{"formula": "SrNiCuSi", "sg": "P-6m2", "case": "(11-20) surface, 4.0 Å film", "xc": "GAM", "remark": "doubtful: it includes the strain energy of another functional's geometry", "specific surface energy [J/m^2]": 1.0}
{"formula": "potassium hydrosulfide(112̄0) surface", "sg": "R3m", "case": "12.3 Å slab", "xc": "mBEEF", "specific surface energy [J/m^2]": 0.3}
{"formula": "ZnMgTe₂(110) surface", "sg": "I4̄2d", "case": "20.0 Å slab", "xc": "MS-PBEl", "remark": "doubtful: it includes the strain energy of another functional's geometry", "specific surface energy [J/m^2]": 0.3}
{"formula": "Nb2Co3Cu", "sg": "Ama2", "case": "(010) surface, 4.1 Å film", "xc": "MACE-MPA-0 (machine-learned potential)", "specific surface energy [J/m^2]": 2.2}
{"formula": "MnNb₂Ta₂(110) surface", "sg": "I4/mmm", "case": "8.9 Å slab", "xc": "DFT-PBEsol", "specific surface energy [J/m^2]": 2.6}
{"formula": "Pd₄PtFe₅(110) surface", "sg": "P4/mmm", "case": "7.6 Å slab", "xc": "HISS", "remark": "doubtful: it includes the strain energy of another functional's geometry", "specific surface energy [J/m^2]": 1.5}
{"formula": "Ag₂ClF₂(001) surface", "sg": "Fddd", "case": "4.7 Å slab", "xc": "optB88-vdW", "specific surface energy [J/m^2]": 0.4}
{"formula": "CsInBr3", "sg": "P-1", "case": "(010) surface, 7.5 Å film", "xc": "TPSS", "remark": "doubtful: it includes the strain energy of another functional's geometry", "specific surface energy [J/m^2]": 0.1}